First-principles data

isolated Ti⁰–La⁰ atom pair, collision: head-on, energy: CM frame, electronic state: lowest found by scalar-relativistic LDA (remark: not checked against measurements) => distance of closest approach (at 1 eV) 1.741 Å, distance of closest approach (at 3 eV) 1.683 Å, distance of closest approach (at 10 eV) 1.551 Å, distance of closest approach (at 30 eV) 1.356 Å, distance of closest approach (at 100 eV) 1.094 Å, distance of closest approach (at 300 eV) 0.853 Å
isolated Cl⁰–Re⁰ atom pair, collision: head-on, energy: CM frame, electronic state: lowest found by scalar-relativistic Hartree-Fock (remark: not checked against measurements; lacks spin-orbit coupling, which matters here) => distance of closest approach (at 1 eV) 1.856 Å, distance of closest approach (at 3 eV) 1.772 Å, distance of closest approach (at 10 eV) 1.583 Å, distance of closest approach (at 30 eV) 1.355 Å, distance of closest approach (at 100 eV) 1.074 Å
isolated He⁰–Nb⁰ atom pair, collision: head-on, energy: CM frame, electronic state: lowest found by scalar-relativistic PBE0 (remark: not checked against measurements) => distance of closest approach (at 1000 eV) 0.2592 Å, distance of closest approach (at 3000 eV) 0.1461 Å
isolated Al⁰–Pt⁰ atom pair, collision: head-on, energy: CM frame, electronic state: lowest found by scalar-relativistic MP2 (remark: not checked against measurements; lacks spin-orbit coupling, which matters here) => distance of closest approach (at 1 eV) 1.645 Å, distance of closest approach (at 3 eV) 1.590 Å, distance of closest approach (at 10 eV) 1.462 Å, distance of closest approach (at 30 eV) 1.277 Å, distance of closest approach (at 100 eV) 1.034 Å